Simulation summary

At the RPBE on r2SCAN geometries level, one impact of a neutral 25 eV Ar atom on p(2×2)-reconstructed Si(100) (initially bare, buckled dimers) after an uptake of 8.5 F atoms nm⁻² (normal incidence, aim point 0.1 Å from the highest-lying Si, line–atom distances 0.78 Å (F, 1.4 Å above top) and 0.10 Å (Si, at top), 0 K slab, at the peak of the force on the projectile) (remark: not checked against measurements; one trajectory, not a mean) shows a potential energy change ΔE_pot from the resting slab and far-off projectile of 7.86 eV.
At the r2SCAN level, one impact of a neutral 5 eV H atom on rearranged amorphous Si3N4 with F and NH (incident along the surface normal, aim point 0.1 Å from the topmost Si, trajectory 0.69 Å from F (0.6 Å above the top) and 0.10 Å from Si (0.8 Å below the top), T = 0 K, at peak force on the projectile) (remark: not checked against measurements; one trajectory, not a mean; a learned potential made the glass) shows a potential energy change ΔE_pot from the resting slab and far-off projectile of 3.85 eV.